| Compound | Space group | System | Functional | Remark | Defect formation energy of dissolved Na, Ti-rich chemical potentials, bulk Na reference [eV] | Defect formation energy of dissolved Na, Si-rich chemical potentials, bulk Na reference [eV] |
|---|---|---|---|---|---|---|
| titanium silicide (Ti5Si3) | P6_3/mcm | Na on the Si site, rich limits set by the pure elements or spontaneous vacancies, ignoring other compounds | r2SCAN meta-GGA | not checked against measurements | 3.56 | 5.73 |